DFT results

At the DFT (PBEsol) level, the (001) facet of BiZr (P4/nmm) (film thickness 18.8 Å) shows a surface energy of 0.33 J/m2.